First-principles data

ωB97M-V//ωB97X-D3(BJ) predicts that the reactant complex of the gas-phase reaction HfCpCl3 + Si(OH)3(Si(OH)3) → Hf(Si(OH)3)Cl3 + Si(OH)3(cyclo[CHCHCHCHCH]) (singlet; second reactant: a molecular model of an oxygen vacancy, which is an Si-Si bond; surface modeled: silica) (remark: not checked against measurements) has a H_rel (298 K, separated reactants as zero) of -107.8 kJ mol⁻¹.
PBE0-D3(BJ)//ωB97X-D3(BJ) predicts that the reactant complex of the gas-phase ligand exchange Sn(N(CH3)2)4 + SiH2Cl2 → Sn(N(CH3)2)3Cl + SiH2ClN(CH3)2 (spin-zero state) (remark: not checked against measurements) has a H_rel (298 K, separated reactants as zero) of -38.6 kJ mol⁻¹.
ωB97M-V//ωB97X-D3(BJ) gives the Al(C2H5)3···H pre-reaction complex for gas-phase abstraction leading to Al(CH3CH)(C2H5)2 + H2 (doublet spin state) (remark: not checked against measurements) a H_rel (298 K, separated reactants as zero) of -71.6 kJ mol⁻¹.
ωB97M-V//ωB97X-D3(BJ) predicts that the pre-reactive complex in the gas-phase reaction of In(CH3)3 with (CH3)3CNH2 forming In((CH3)3CNH)(CH3)2 and CH4 (spin-zero state) (remark: not checked against measurements) has a H_rel (298 K, separated reactants as zero) of -75.2 kJ mol⁻¹.
PBE0-D3(BJ)//ωB97X-D3(BJ) gives the reactant complex of the gas-phase ligand exchange MoO2(acac)2 + SiH2I2 → MoO2(acac)I + SiH2IOC(CH3)(CHC(CH3)(O)) (singlet; acac: acetylacetonate) (remark: not checked against measurements) a H_rel (298 K, separated reactants as zero) of -29.4 kJ mol⁻¹.
PW6B95-D3(BJ)//ωB97X-D3(BJ) gives the pre-reaction complex of the gas-phase insertion Nb(CH3)3Cl2 + SiCl2 → Nb(SiCl3)(CH3)3Cl (spin-zero state) (remark: not checked against measurements) a H_rel (298 K, separated reactants as zero) of -42.5 kJ mol⁻¹.
ωB97M-V//ωB97X-D3(BJ) (ωB97X-V for some structures) predicts that the reactant complex of the gas-phase protolysis Ni(acac)2 + CH3CH(CH3)OH → Ni(CH3CH(CH3)O)(acac) + Hacac (triplet; Hacac: acetylacetone (enol), acac: acetylacetonate) (remark: not checked against measurements; a ground state's spin is unsure) has a H_rel (298 K, separated reactants as zero) of -67.2 kJ mol⁻¹.
PBE0-D3(BJ)//ωB97X-D3(BJ) predicts that the entrance-channel complex of the gas-phase WO(OH)3Cl + H2O → WO(OH)4 + HCl protolysis (spin-zero state) (remark: not checked against measurements) has a H_rel (298 K, separated reactants as zero) of -49.1 kJ mol⁻¹.
PBE0-D3(BJ)//ωB97X-D3(BJ) predicts that the reactant complex of the gas-phase abstraction Ru(C2H5)Cp(CO)2 + F → Ru(CH3CH)Cp(CO)2 + HF (doublet spin state) (remark: not checked against measurements) has a H_rel (298 K, separated reactants as zero) of -155.4 kJ mol⁻¹.
ωB97M-V//ωB97X-D3(BJ) predicts that the entrance-channel complex of the gas-phase InCl3 + CH3CH2OH → In(CH3CH2O)Cl2 + HCl protolysis (spin-zero state) (remark: not checked against measurements) has a H_rel (298 K, separated reactants as zero) of -99.6 kJ mol⁻¹.
ωB97M-V//ωB97X-D3(BJ) predicts that the complex of Ta(CH3)5 with Al(CH3)2Cl formed when Ta(CH3)4Cl and Al(CH3)3 exchange ligands in the gas phase (spin-zero state) (remark: not checked against measurements) has a H_rel (298 K, separated reactants as zero) of -45.9 kJ mol⁻¹.
r²SCAN-D4//ωB97X-D3(BJ) gives an intermediate of the gas-phase oxidative addition Ir(C2H4)Cp + CH4 → IrH(C2H4)(CH3)Cp (singlet state, after bond formation but before bond cleavage) (remark: not checked against measurements) a H_rel (298 K, separated reactants as zero) of -29.2 kJ mol⁻¹.
ωB97M-V//ωB97X-D3(BJ) gives the product complex (PC) for PtF5I + HI → PtF4I2 + HF (protolysis, gas phase) (spin triplet) (remark: not checked against measurements; strong spin-orbit coupling is left out) a H_rel (298 K, separated reactants as zero) of -234.9 kJ mol⁻¹.
PW6B95-D3(BJ)//ωB97X-D3(BJ) gives the reactant complex of the gas-phase ligand exchange MoHCp(CO)3 + Zn(C2H5)2 → Mo(C2H5)Cp(CO)3 + ZnH(C2H5) (spin-zero state) (remark: not checked against measurements) a H_rel (298 K, separated reactants as zero) of -27.3 kJ mol⁻¹.
ωB97M-V//ωB97X-D3(BJ) predicts that the reactant complex of the gas-phase ligand exchange PtH(CH3)(cod) + AlH3 → PtH2(cod) + AlH2(CH3) (singlet; cod: 1,5-cyclooctadiene) (remark: not checked against measurements) has a H_rel (298 K, separated reactants as zero) of -103.8 kJ mol⁻¹.
PBE0-D3(BJ)//ωB97X-D3(BJ) gives the product complex of the gas-phase ligand exchange IrCl3 + Al(C2H5)3 → Ir(C2H5)Cl2 + Al(C2H5)2Cl (triplet) (remark: not checked against measurements; strong spin-orbit coupling is left out) a H_rel (298 K, separated reactants as zero) of -295.7 kJ mol⁻¹.
r²SCAN-D4//ωB97X-D3(BJ) predicts that the reactant complex of the gas-phase protolysis WH2Cp2 + CH3C(O)OH → WH(CH3C(O)O)Cp2 + H2 (spin-zero state) (remark: not checked against measurements) has a H_rel (298 K, separated reactants as zero) of -38.1 kJ mol⁻¹.
r²SCAN-D4//ωB97X-D3(BJ) gives an intermediate in the gas-phase ligand-exchange reaction NbI5 + Al(C2H5)3 → Nb(C2H5)I4 + Al(C2H5)2I (singlet state, after bond formation but before bond cleavage) (remark: not checked against measurements) a H_rel (298 K, separated reactants as zero) of -43.1 kJ mol⁻¹.
PBE0-D3(BJ)//ωB97X-D3(BJ) predicts that the pre-reaction complex of the gas-phase insertion HfI4 + SiHCl → Hf(SiHClI)I3 (spin-zero state) (remark: not checked against measurements) has a H_rel (298 K, separated reactants as zero) of -92.6 kJ mol⁻¹.
ωB97M-V//ωB97X-D3(BJ) predicts that the reactant complex of the gas-phase ligand exchange Al(CH3)2Cl + Al(N(CH3)2)3 → Al(N(CH3)2)(CH3)2 + Al(N(CH3)2)2Cl (singlet) (remark: not checked against measurements) has a H_rel (298 K, separated reactants as zero) of -149.0 kJ mol⁻¹.
PBE0-D3(BJ)//ωB97X-D3(BJ) gives the reactant-side complex (gas-phase oxidative addition, RuCl4 + H2O → RuH(OH)Cl4) (spin-zero state) (remark: not checked against measurements; a ground state's spin is unsure) a H_rel (298 K, separated reactants as zero) of -52.1 kJ mol⁻¹.
ωB97M-V//ωB97X-D3(BJ) gives the reactant complex of the gas-phase insertion ScBr3 + SiF2 → Sc(SiBrF2)Br2 (singlet) (remark: not checked against measurements) a H_rel (298 K, separated reactants as zero) of -109.2 kJ mol⁻¹.
r²SCAN-D4//ωB97X-D3(BJ) predicts that the reactant complex of the gas-phase abstraction ScBr3 + CH3 → ScBr2 + CH3Br (doublet) (remark: not checked against measurements) has a H_rel (298 K, separated reactants as zero) of -55.4 kJ mol⁻¹.
r²SCAN-D4//ωB97X-D3(BJ) gives the product complex of the gas-phase ligand exchange Ir(hfac)(CO)2 + BH3 → IrH(CO)2 + BH2OC(CF3)(CHC(CF3)(O)) (singlet; hfac: hexafluoroacetylacetonate) (remark: not checked against measurements) a H_rel (298 K, separated reactants as zero) of -82.5 kJ mol⁻¹.